DFT results

crystal  space group  system  functional  remark  result
PtHgPb4  I422  -  revPBE  -  theoretical band gap 0.0 eV
Ga4InAs2Sb3  No. 119  -  PBEsol  without LO-TO splitting  highest-frequency Γ mode without LO–TO splitting 243 1/cm
InCaAs  No. 189  -  PET-OMAD-S (machine-learned potential)  without LO-TO splitting  highest-frequency Γ mode without LO–TO splitting 247 1/cm
AuAgS  No. 63  -  MS2  doubtful: it relaxed to a cell whose proportions differ from the given one's by over 8%  volume 20 A^3/atom
CrAu2MgF7  No. 74  -  r2SCAN  -  largest atomic spin magnetic moment 2.860 Bohr magnetons
Eu2Pd4Bi5  P21/m  -  PBE+U  -  largest atomic spin magnetic moment 6.740 Bohr magnetons
CsCl-type HgCa  -  -  PBE  -  density of electronic states g(E) within roughly 0.2 eV on either side of the Fermi level 0.596 states/eV per atom; average Fermi velocity 7.554 10⁵ m/s
Bi3SbS6  -  two-dimensional (2D) nanosheet  rSCAN  doubtful  ionization energy 6.4 eV
TaFeBa2O6  No. 123  -  MACE-MPA-0 (machine-learned potential)  without LO-TO splitting  highest-frequency Γ mode without LO–TO splitting 652 1/cm
L10-ordered GaMn  -  (001)-plane biaxial strain: +1%  LDA  -  density of electronic states g(E) within roughly 0.2 eV on either side of the Fermi level 0.479 states/eV per atom; average Fermi velocity 5.022 10⁵ m/s; spin polarization near EF -29.79 %; largest atomic spin magnetic moment 2.663 Bohr magnetons
InOBr  No. 59  +1.5% axial strain in the [010] direction  HSE06@PBE  -  theoretical minimum direct energy gap 3.175 eV
Ti3Hf3C4  No. 156  -  r2SCAN  doubtful: it includes the strain energy of another functional's geometry  ΔEf -0.8 eV per atom